Computed values

- Cu6Ni2O7 in Fm-3m, cubic: r2SCAN, with the LDA for the positron bulk positron lifetime 110 ps
- Ba7CuAl17Se32 in P1, triclinic: r2SCAN, with the LDA for the positron bulk positron lifetime 290 ps
- silver subfluoride (Ag2F) in P-3m1, trigonal: r2SCAN, with the LDA for the positron bulk positron lifetime 134 ps
- A-type La2O3: r2SCAN, with the LDA for the positron bulk positron lifetime 155 ps
- Co3(BO3)2 in Pnnm: two-component LDA bulk positron lifetime 146 ps
- FeNiP6 in C2/m, monoclinic: two-component LDA bulk positron lifetime 217 ps
- Re5PtB in Cmcm, orthorhombic: r2SCAN, with the LDA for the positron bulk positron lifetime 95 ps
- MnP-type PdGe in Pnma: r2SCAN, with the LDA for the positron bulk positron lifetime 134 ps
- LiAg2CeF6 in Fm-3m: r2SCAN, with the LDA for the positron bulk positron lifetime 161 ps
- Na3LiCd4Al4P8 in P1, triclinic: r2SCAN, with the LDA for the positron bulk positron lifetime 240 ps
- Zn2CoTa2O8 in C2/c, monoclinic: two-component LDA bulk positron lifetime 155 ps
- MgSnI4 in P-3m1, vacancy: Sn: r2SCAN, with the LDA for the positron bulk positron lifetime 308 ps, integrated e⁺ probability for r ≤ 2 Å around V_Sn 18 %